Calculated properties

| Formula | Case | Method | Remark | Result |
|---|---|---|---|---|
| hexagonal wurtzite ZnO(0001) surface hydroxylated with 5.6 bridge-bonded OH per nm² | reaction O-H* + SiH2Cl2 → O-SiH2Cl* + HCl (first ligand exchange), 1.08 nm² surface cell | r2SCAN+rVV10 | this method missed its lab check on barriers; the polar slab has an unscreened field; the products lie above the transition state; the saddle covers only part of the step | transition-state energy (relative to the separated reactants) -1.22 eV |
| interstitial Cu solute atom in hydrogen-containing amorphous silicon nitride (SiN:H, 20% H) | net charge +1, mean of the cells | DFT (r2SCAN) | the glass is a bond-switching model | Bader charge of Cu (at the transition state of migration) 0.61 e; net spin moment (at the transition state of migration) 0 μB; distance from Cu to its nearest atom (at the transition state of migration) 1.90 Å; strain energy of the glass (at the transition state of migration) 0.77 eV |